| formula | symmetry | case | functional | remark | ²⁹Si isotropic hf coupling (A_xx + A_yy + A_zz)/3 [MHz] | anisotropic part b of the silicon-29 hyperfine interaction (where A∥ = a + 2b) [MHz] |
|---|---|---|---|---|---|---|
| 4H-SiC | P63mc | Al on Si's site next to vanadium (V, which isn't a vacancy) on Si's site, 4H polytype, charge -1, spin 1/2, on the hexagonal site of Si and the quasi-cubic site of Si, about Cs symmetry, nucleus: Si with 4 C at 1.85 to 1.90 Å, 3.11 Å from the atom with the most spin, mean of 2 alike | PBEsol on HSE06 geometries | the isotropic part lacks core polarization | -31.8 | -1.93 |
| diamond cubic elemental silicon | #227 | Te–Te complex (TeSi–TeSi), charge +1, spin 1/2, about C3v symmetry, nucleus: Si with 4 Si at 2.34 to 2.36 Å, 5.75 Å from the atom with the most spin, mean of 3 alike | r2SCAN on HSE06 geometries | probably depends on the cell's size; the isotropic part lacks core polarization | -17.1 | -0.38 |
| α-quartz silicon(IV) oxide | #154 | Hf–Hf complex (HfSi–HfSi), charge +1, spin 1/2, about C1 symmetry, nucleus: Si with 4 O at 1.61 Å, 4.22 Å from the atom with the most spin | HSE06 | the isotropic part lacks core polarization | -0.67 | -0.25 |